Calculated properties

r²SCAN run on wurtzite BeO [P6_3mc], cadmium substituting for beryllium finished: Bader charge of the Cd atom (defect charge 0) = 1.23 e, Bader charge of the Cd atom (defect charge -1) = 0.72 e, Bader charge of the Cd atom (defect charge -2) = 0.14 e
r²SCAN run on InAlP2 [P-4m2], Cd on In's site finished: Bader charge of the Cd atom (defect charge 0) = 0.61 e, Bader charge of the Cd atom (defect charge -1) = 0.61 e